Calculated properties

We ran mBEEF on β-CeOPZn ((10-10) in-plane biaxial strain of +0.75%) and found that its net magnetic moment is 0.25 μB/atom.